DFT results

Task: estimate the mBJ result for BaPb3O4 in I4mm.
Answer: reciprocal of the direction-averaged inverse hole effective mass 2.646 m0

Q: What does WC give for LiMgZrAu in F-43m (remark: doubtful: the gap is so narrow that the bands may be inverted)?
A: The reciprocal of the direction-averaged inverse hole effective mass is 0.214 m0.

Task: estimate the r²SCAN+D4 result for Mg4ZnTe5 in R3m.
Answer: reciprocal of the direction-averaged inverse hole effective mass 0.423 m0

Q: What does DFT (LDA) give for La2TeSeH2 in P-6m2?
A: The reciprocal of the direction-averaged inverse hole effective mass is 0.399 m0.